Computed values

Within PBEsol, Cd2Zn2Se3Te (No. 5) is found to have a bulk modulus of 55 GPa.
Within PET-OMat-S (machine-learned potential), Au9CuAg2 (No. 65) is found to have a bulk modulus of 124 GPa.
GaAl5P4As2 (P3m1) was studied in GFN1-xTB (tight binding), where its bulk modulus equals 68 GPa.
Cu2GeSTe2 (No. 44) was studied in PET-MAD-S 1.6 (machine-learned potential), where its bulk modulus equals 59 GPa.